SrBe2N2(100) surface (space group No. 140), 11.2 Å film by hybrid DFT (HSE06) → calculated minimum direct band gap 2.774 eV
Ta2Nb4Si5 (space group No. 15), Nb(Ta)^{×} center, 44-atom cell, from the pure elements by MACE-MPA-0 (machine-learned potential) → defect formation energy -0.16 eV
In2Au2Sn(10-11) surface (space group No. 164), 10.1 Å film by DFT (r2SCAN) → electronic density of states near the Fermi level (within about 0.2 eV) 0.404 states/eV per atom
ZrRuGe (space group No. 62) by vdW-DF → calculated E_gap 0.00 eV
Co2AlSi2(10-10) surface (space group No. 164), 13.5 Å film by DFT (r2SCAN) → electronic density of states near the Fermi level (within about 0.2 eV) 0.380 states/eV per atom
NbWSi3C5 (space group No. 156), V(Nb)^{×} center, 40-atom cell, from the pure elements by N12 (remark: doubtful: it includes the strain energy of another functional's geometry) → defect formation energy 3.86 eV
YSc2Al (space group No. 123), Al(Y)^{×} center, 32-atom cell, from the pure elements by DFT (r2SCAN) → defect formation energy -0.18 eV
Hf3TaNb3C7 (space group No. 8), V(C)^{×} center (site 7 of 7), 42-atom cell by r²SCAN+SOC → electronic density of states near the Fermi level (within about 0.4 eV) 0.254 states/eV per atom